Simulation summary

r²SCAN predicts that NC|Si3|CN at −3% strain with 20×10¹² holes per cm² has a Stark-induced change in the band gap of -4 meV, an applied gate voltage of -5.43 V and a SiO₂-equivalent thickness of the total gate capacitance of 1.67 nm.

r²SCAN+rVV10 predicts that Cd₂F₆Hg (space group Immm, #71) has a DOS effective mass of electrons mde of 0.39 m_0, an electron effective mass in the lightest direction of 0.39 m_0, an electron effective mass in the heaviest direction of 0.40 m_0, a vertical energy gap from the conduction band edge to the next band up of 4.28 eV, a DOS effective mass md* for holes of 8.74 m_0 and a lowest hole effective mass in any crystal direction of 2.68 m_0.

r²SCAN+rVV10 predicts that the (010) surface of LaCoSn2 (space group Cmcm) (no spin) has a surface energy γ of 1.25 J/m^2.

r²SCAN predicts that Pd₂Th (space group Cmcm, #63) has a theoretical band-gap energy of 0.00 eV.

r²SCAN+rVV10 predicts that KMg₂Pt (space group Cmcm, #63) has an average volume per atom of 26.8 Å³ per atom.

PBE segregation energy in McLean's isotherm gives 0.17% Y-doped Al with 80 nm grains and Σ5(310) GBs a grain-interior solute concentration of 0.010 at%.

VASP (PBEsol with hybrid band edges) predicts that MoSe₂ doped to 10^19.2 cm⁻³ with niobium and grown at 700 °C with the anion chemical potential a fraction 0.7 of the way from the anion-poor to the anion-rich limit (remark: in holes, at the solubility limit) has a log10 of the doping limit in cm⁻³ of 19.90.

r²SCAN predicts that Gd₃InPt₂Y₂ (space group I4̄2m, #121) (remark: the magnetic order is undecided) has a largest site-resolved magnetic moment of 7.22 μB, a saturation magnetization of 0.45 T, an unsigned degree of spin polarisation at EF of 8 % and an E(lowest non-FM order) − E(FM) of 0.0 meV per magnetic atom.